Compound  Symmetry  System  Functional  Remark  Result
underdense amorphous InGaZnO4 of density 4.75 g/cm³  -  O atom (bonded to 2 Ga and 1 Zn; 2.70 Å from the defect) at interstitial H (charge -1; as H on metal; nearest metals Ga at 1.6 Å, Ga at 2.0 Å, Ga at 2.8 Å, Zn at 3.3 Å and In at 3.4 Å)  LAK on r2SCAN geometries  such values missed their lab check; a learned potential made the glass; usually not the lowest form at this charge  nuclear quadrupole coupling constant C_Q of ¹⁷O 4.23 MHz
amorphous In-Ga-Zn oxide (In:Ga:Zn = 3:1:2)  -  In atom (bonded to 5 O; 3.64 Å from the defect) at interstitial H (charge -1; as H on metal; nearest metals Ga at 1.8 Å, In at 1.8 Å, Zn at 2.9 Å, In at 3.0 Å and In at 3.3 Å)  r²SCAN  such values missed their lab check, which had only other elements; a learned potential made the glass; usually not the lowest form at this charge  nuclear quadrupole interaction constant C_Q(¹¹⁵In) 292 MHz; EFG asymmetry parameter η 0.10
AlN  -  Ti incorporated on the Al sublattice, in the q = +1 charge state  r²SCAN  -  on-site spring constant k_min of titanium in the most compliant direction 25.4 eV/Å²; intermediate principal value of the onsite force-constant tensor Φii of the titanium atom 31.7 eV/Å²; largest eigenvalue of the on-site force-constant matrix of Ti 31.7 eV/Å²
insertion reaction TiBr4 + SiF2 → Ti(SiBrF2)Br3 in the gas phase  -  -  ωB97X-D3(BJ)  -  ΔS_rxn at 298 K and 1 bar -153.3 J/(mol K); zero-point energy correction to the reaction enthalpy 6.5 kJ/mol
the gas-phase reaction Zr(N(CH3)2)4 + cyclo[OSiH2OSiH2] → Zr(OSiH2OSiH2N(CH3)2)(N(CH3)2)3  -  second reactant: a molecular model of a siloxane ring of two Si; surface modeled: silica  transition-state theory with Eckart tunneling on r2SCAN-D4//ωB97X-D3(BJ)  not checked against measurements; in ωB97M-V at 300 °C it's limited by collisions, so only an upper bound; overstated, as the saddle lies below the reactants  log10 k at 100 °C (high-pressure limit, k in cm³ molecule⁻¹ s⁻¹) -9.6; log10 k at 200 °C (high-pressure limit, k in cm³ molecule⁻¹ s⁻¹) -9.5; log10 k at 300 °C (high-pressure limit, k in cm³ molecule⁻¹ s⁻¹) -9.5; log10 k at 400 °C (high-pressure limit, k in cm³ molecule⁻¹ s⁻¹) -9.4
bare W(110)  -  surface W atom (bonded to 10 W, and to 2 C of the adsorbate; 0.1 Å above the adsorbate-free surface's top heavy atom) beside intact adsorbed Ru(EtCp)2, coverage 0.88 per nm²  r2SCAN ΔSCF on r2SCAN+rVV10 geometries  its lab check passed, but had no case like this; partly dissociated, with a bond stretched by over 18%  binding energy Eb of the tungsten 4f7/2 level with respect to the Fermi energy after calibration to one experimental line 31.28 eV; ΔBE(W 4f7/2) vs. the substrate peak -0.11 eV; initial-state contribution to the substrate-referenced tungsten 4f7/2 binding-energy shift 0.03 eV; W 4f7/2 core-level shift from the substrate line (final-state part only) -0.14 eV
gas-phase dissociative electron attachment e⁻ + As(SiMe3)Cl2 → AsCl2⁻ + SiMe3  -  -  ωB97M-V//ωB97X-D3(BJ)  not checked against measurements; a ground state's spin is unsure  thermodynamic energy threshold E_thr at 0 K 1.04 eV
ZrB2  P6/mmm, #191  Cu incorporated on the B sublattice  PBEsol on r2SCAN geometries  not checked against measurements; may not be converged with the cell's size  Cu impurity formation energy, referenced to bulk Cu and bulk B 2.51 eV